First-principles data

r2SCAN on HSE06 geometries predicts that substitutional Au in diamond cubic Si (charge 0, spin 1/2, about C1 symmetry, nucleus: Si with 3 Si at 2.30 to 2.39 Å and 1 Au at 2.41 Å, 3.82 Å from the atom with the most spin) (remark: not the lowest state that a search found; the ground state is unsure; rough, as it's sensitive to the k-mesh; the isotropic part lacks core polarization) has a Fermi-contact hyperfine coupling a for silicon-29 of 50.2 MHz and a ²⁹Si anisotropic HFCC A_aniso (A∥ = A_iso + 2A_aniso) of 9.34 MHz.

PBEsol on HSE06 geometries gives antisite N on the O sublattice in N2 O1 Si2 (space group Cmc2₁) (charge 0, spin 1/2, about Cs symmetry, nucleus: Si with 1 O at 1.62 Å and 3 N at 1.72 to 1.73 Å, 3.14 Å from the atom with the most spin, mean of 2 alike) (remark: the isotropic part lacks core polarization) a Fermi-contact hyperfine coupling a for silicon-29 of 1.98 MHz and a ²⁹Si anisotropic HFCC A_aniso (A∥ = A_iso + 2A_aniso) of -0.34 MHz.

HSE06 gives As incorporated on the Si sublattice neighboring a Si vacancy in 4H-SiC (4H polytype, charge -2, spin 1/2, on the quasi-cubic site of Si and the quasi-cubic site of Si, about C1 symmetry, nucleus: Si with 4 C at 1.83 to 1.91 Å, 1.83 Å from the atom with the most spin) (remark: the isotropic part lacks core polarization) a Fermi-contact hyperfine coupling a for silicon-29 of 31.9 MHz and a ²⁹Si anisotropic HFCC A_aniso (A∥ = A_iso + 2A_aniso) of 0.70 MHz.

HSE06 predicts that C incorporated on the Si sublattice neighboring a Si vacancy in alpha-quartz SiO₂ (space group P3₂21) (charge -3, spin 1/2, about C1 symmetry, nucleus: Si with 4 O at 1.58 to 1.65 Å, 3.59 Å from the atom with the most spin) (remark: HSE06, which gave the structure, may spread the hole too far; the isotropic part lacks core polarization) has a Fermi-contact hyperfine coupling a for silicon-29 of -21.0 MHz and a ²⁹Si anisotropic HFCC A_aniso (A∥ = A_iso + 2A_aniso) of -4.77 MHz.

r2SCAN on HSE06 geometries predicts that an Au interstitial defect in β-Si₃N₄ (charge 0, spin 1/2, about C3h symmetry, nucleus: Si with 4 N at 1.73 to 1.77 Å, 2.7 Å from the atom with the most spin, mean of 3 alike) (remark: the isotropic part lacks core polarization) has a Fermi-contact hyperfine coupling a for silicon-29 of 5.11 MHz and a ²⁹Si anisotropic HFCC A_aniso (A∥ = A_iso + 2A_aniso) of -0.63 MHz.

DD-PBE0 on HSE06 geometries gives P incorporated on the Si sublattice neighboring a Si vacancy in zinc blende SiGe (space group F4̄3m) (an ordered alloy, charge 0, spin 1/2, about C1 symmetry, nucleus: Si with 4 Ge at 2.40 to 2.41 Å, 2.4 Å from the atom with the most spin) (remark: the ground state is unsure; the isotropic part lacks core polarization) a Fermi-contact hyperfine coupling a for silicon-29 of -9.48 MHz and a ²⁹Si anisotropic HFCC A_aniso (A∥ = A_iso + 2A_aniso) of -4.35 MHz.